When the (112) surface of Nb2Fe2SnTe (P-4m2) (no spin) is calculated with r2SCAN+rVV10, the specific surface energy is 2.32 J m⁻².

We ran r2SCAN on tetragonal strontium pernitride (SrN2) (I4/mmm) and found that its modulus of elasticity in shear is 38 GPa and its E-modulus is 98 GPa.

When orthorhombic LaBi2 intermetallic (Cmce) is calculated with r2SCAN, the Allen-Dynes logarithmic average frequency ω_ln calculated with the r2SCAN functional is 7.1 meV and the λ⟨ω²⟩ (r2SCAN) is 26 meV².

When the (01-1) facet of triclinic SrCa6Pd3O12 (strontium calcium palladium oxide) (P1) is calculated with r2SCAN, the specific surface energy is 0.96 J m⁻².